compound  space group  system  functional  remark  result
interstitial O in the near-interface region of the Al$_2$O$_3$/Al$_{0.25}$Ga$_{0.75}$N(0001) system  -  0.9 Å into the amorphous Al2O3 from interface 1, the Ga face, (0001), of Al0.25Ga0.75N against Al2O3, bonded to 3 Al at charge +1, bonded to 3 Al at charge -2  TASK  one site in one model; the glass itself may hold the carrier; the defect moves or rebonds away from this site; its depth differs with its charge; the same calculation in HSE06 missed its lab check  transition level above valence band of Al0.25Ga0.75N (+1/0) 0.14 eV
reaction [Hf(HPO$_4$)(OH)$_4$(H$_2$O)]²⁻ + H$_3$PO$_4$ ⇌ [Hf(HPO$_4$)(H$_2$PO$_4$)(OH)$_3$(H$_2$O)]²⁻ + H$_2$O in aqueous solution  -  ligand, in any protonation state: phosphate  PBE0-D3(BJ)/SMD//B3LYP-D4 with 12 explicit outer waters  not checked against measurements, and ωB97M-V/SMD's mean absolute error on binding constants is 2.5 log units  log10 of the equilibrium constant at 25 °C 5.9
rhombohedral indium monoselenide  -  $\mathrm{Li_{i}}$, using elemental reference phases for the atomic chemical potentials  HSE06  a lower state may be missing; not checked against measurements  formation energy with Fermi level in mid gap -1.29 eV; most stable charge with Fermi level in mid gap 1 e; formation energy with Fermi level at valence band top (charge +1) -1.87 eV
hydroxylated wurtzite ZnO(10-10) bearing terminal OH, bridging OH and H$_2$O at 3.0, 3.0 and 3.0 per nm² respectively  -  Si atom (in ClH2Si; bonded to 2 H and Cl, and to O of the surface) of the adsorbed product of the step O-H* + SiH2Cl2 → O-SiH2Cl* + HCl, surface coverage 0.75 nm⁻²  r²SCAN+rVV10  the product may have lower forms  bond length Si-H 1.48 Å; bond length Si-Cl 2.08 Å; bond length Si-O (to the surface) 1.61 Å; height above the adsorbate-free surface's top heavy atom 1.5 Å
unsupported (100) nanosheet comprising 6 cationic layers of c-ZrO$_2$ (Fm-3m)  -  each surface carrying 2 added H$_2$O per 26 Å²  one-shot HSE06 on r²SCAN+rVV10 orbitals and geometries  the same calculation in r2SCAN+rVV10 missed its lab check; the film left that phase as it relaxed, and what it became depends on the search; the bare film was held to its symmetry  energy change from the bare film (per H2O taken up, negative if favorable) -2.089 eV
non-crystalline In–Ga–Zn oxide with [In]:[Ga]:[Zn] = 1:1:2  -  O atom (neighbours Zn at 1.88 Å (which has 3 O), Zn at 1.99 Å (4 O), In at 2.25 Å (6 O), In at 2.53 Å (5 O); 2.4 Å from the defect) at an O vacancy (charge +2; the missing O was bonded to 1 Ga and 3 Zn; nearest metals Zn at 2.1 Å, Zn at 2.3 Å, Ga at 2.9 Å, Zn at 2.9 Å and Zn at 3.4 Å), convolved with a 1 eV broadening function, energies calibrated on the observed peak of ZnO  r²SCAN with half a core hole  such values missed their lab check; a learned potential made the glass  onset of the O K-edge absorption (where the cross-section reaches 0.25 Mb) 531.56 eV; centroid of the O K-edge absorption (over 528 to 548 eV) 538.17 eV; peak energy of the O K-edge absorption (1st of 3 peaks) 533.4 eV; peak energy of the O K-edge absorption (2nd of 3 peaks) 537.4 eV; peak energy of the O K-edge absorption (3rd of 3 peaks) 542.0 eV
silicon (Si)  -  $\mathrm{Co_{i}}$–$\mathrm{Zn_{Si}}$ pair, charge -1, spin 1, about C3v symmetry, nucleus: Co with 1 Zn at 2.40 Å and 9 Si at 2.48 to 2.78 Å, part of the defect and with the most spin  PBEsol on HSE06 geometries  not checked against measurements  quadrupole coupling eQVzz/h of ⁵⁹Co 17.0 MHz
amorphous Ga$_2$O$_3$ (a-Ga$_2$O$_3$)  -  Ga atom (bonded to 5 O; 3.58 Å from the defect) at an O vacancy with one H 2.9 Å away (charge -1; as H on metal; the missing O was bonded to 3 Ga; the metals nearest to the vacant site are Ga at 1.3 Å, Ga at 1.6 Å, Ga at 2.6 Å, Ga at 3.5 Å and Ga at 3.5 Å)  r2SCAN  such values missed their lab check; a learned potential made the glass; metals trap two of the electrons  quadrupole coupling C_Q of ⁷¹Ga -11.2 MHz; field-gradient asymmetry η 0.64
monoclinic hafnia  P2$_1$/c  $\mathrm{Li_{i}}$–$\mathrm{C_{O}}$ pair, charge 0, spin 1/2, on the O site with 4 Hf at a mean 2.20 Å, about C1 symmetry, nucleus: O with 3 Hf at 2.04 to 2.15 Å, 2.9 Å from the atom with the most spin  PBEsol on HSE06 geometries  the sign means little, as η is near 1  quadrupole coupling eQVzz/h of ¹⁷O -0.52 MHz
hydrogenated amorphous silicon carbonitride (SiCN:H) with 21% H (modelled as Si46N32C26H28)  -  reaction Si-H + HBr → Si-Br + H2 of one molecule with one Si-H bond, at one 1.49 Å bond picked for a low transition state, with the attacked Si bonded to H at 1.49, N at 1.81, C at 1.94 and C at 2.13 Å, and the leaving H to 1 Si, with the molecule beside it, before it reacts  r²SCAN+rVV10  the glass is a bond-switching model  Bader charge of the attacked Si 2.62 e; Bader charge of the leaving H -0.67 e; Bader charge of the molecule's Br -0.25 e; Bader charge of the transferred H 0.22 e
gaseous Co(acac)(C4H6)  -  name: (acetylacetonato)(butadiene)cobalt  G0W0@ωB97X-D3(BJ)//ωB97X-D3(BJ)  not checked against measurements; spin-contaminated  binding energy of occupied level 7 (counted from the highest, with levels of like energy grouped) 9.5 eV; binding energy of occupied level 8 (counted from the highest, with levels of like energy grouped) 9.5 eV; binding energy of occupied level 9 (counted from the highest, with levels of like energy grouped) 9.8 eV; binding energy of occupied level 10 (counted from the highest, with levels of like energy grouped) 9.8 eV; binding energy of occupied level 11 (counted from the highest, with levels of like energy grouped) 9.9 eV; binding energy of occupied level 12 (counted from the highest, with levels of like energy grouped) 10.7 eV
bixbyite In$_2$O$_3$(111) ALD starting surface with 3.4 bridging hydroxyls (OH) per nm²  -  reaction O-InMe2* + H2O2 → O-InMe(OMe)* + H2O (oxidant's insertion; following O-H* + InMe3 → O-InMe2* + CH4; the grafted In is bonded to one O and one OH of the surface), 1.78 nm² surface cell  r²SCAN+rVV10  other bonds change too  zero-point correction to the activation barrier (from the adsorbed state) -0.08 eV; zero-point correction to the transition-state energy (relative to the separated reactants) -0.01 eV; zero-point correction to the reaction energy (from the separated reactants to the separated products) 0.01 eV
amorphous InGaZnO$_4$ with a surface OH density of 6.9 nm⁻²  -  band of the antisymmetric C-H stretch of CH3 bonded to Ga (4 modes per cell) at the reacting site before the step O-GaMe2* + H2O → O-GaMe(OH)* + CH4 (earlier: GaMe3 binds at O-H and loses Me as CH4), cell area 1.2 nm²  r²SCAN+rVV10  such values missed their lab check in r2SCAN+rVV10; one small patch, and a learned potential made the glass  harmonic wavenumber (intensity-weighted mean) 3102 cm-1; anharmonic wavenumber (Morse estimate) 2973 cm-1; harmonic wavenumber with D in place of H 2294 cm-1
cleavage of the Si–N bond by aqueous HF$_2$⁻ in the SiF$_3$-NHSi(CH$_3$)$_3$ cluster model of SiCN  -  3 added explicit waters, c(etchant) = 1 mol/L, along the associative path  ωB97M-V/SMD//B3LYP-D4  this method missed its lab check; the change with temperature is unreliable; ωB97M-V's Si-N barriers are far below those from measured etch rates  Gibbs energy barrier at 80 °C (largest rise from the reactants or any minimum reached first) 41.9 kJ/mol; log10 of the Eyring rate per bond in s⁻¹ (80 °C, 1 mol/L of etchant) 6.7
additional F atom in a-Cu$_{50}$Ta$_{50}$  -  averaged over structural models  r2SCAN  not checked against measurements; a learned potential made the glass  zero-point correction to the solution energy at the most stable site (from F2 gas) 0.03 eV; zero-point correction to the activation energy of permeation (from F2 gas) 0.01 eV; zero-point correction to the activation energy of diffusion -0.02 eV
dissociation of adsorbed MoO(OH)Br$_2$ into adsorbed MoOBr$_2$ and OH on the Si-terminated Mo$_5$Si$_3$(110) surface  -  -  harmonic transition-state theory on optB88-vdW//rev-vdW-DF2  the same calculation in rev-vdW-DF2 missed its lab check on barriers  log10 of the forward rate constant in s⁻¹ (200 °C) 10.7; log10 of the forward rate constant in s⁻¹ (300 °C) 11.3; log10 of the forward rate constant in s⁻¹ (400 °C) 11.7; log10 of the backward rate constant in s⁻¹ (300 °C, per site at unit coverages) 10.0